DFT results

According to r2SCAN molecular dynamics, a knocked-on tungsten atom in WS2 (tungsten disulfide) (2H polytype, bonded to 6 S, 150-atom cell at 0 K, at r2SCAN+rVV10's lattice, kicked about 3° off the line of one of its bonds, away from that neighbour, 42° from pointing at a bonded neighbour, 47° from the c axis, on a line that passes 1.3 Å from the S atom 3.8 Å ahead, one trajectory after a recoil of 20.6 eV) has an instantaneous KE of the primary recoil (t = 93.05 fs) of 2.22 eV, an instantaneous KE of the primary recoil (t = 142.19 fs) of 0.97 eV, an instantaneous KE of the primary recoil (t = 209.08 fs) of 0.21 eV, an instantaneous KE of the primary recoil (t = 316.09 fs) of 0.78 eV, an instantaneous KE of the primary recoil (t = 470.03 fs) of 0.01 eV and an instantaneous KE of the primary recoil (t = 708.54 fs) of 0.20 eV.